Calculated properties

| formula | system | functional | remark | adsorption energy (negative if bound) [eV] |
|---|---|---|---|---|
| N2O adsorbed on Cl-precovered Ru(0001) with 5.9 Cl atoms per nm² | simulation cell of 1.02 nm² in the surface plane | RPBE//rev-vdW-DF2 | the same calculation in rev-vdW-DF2 missed its lab check on clean surfaces | -0.16 |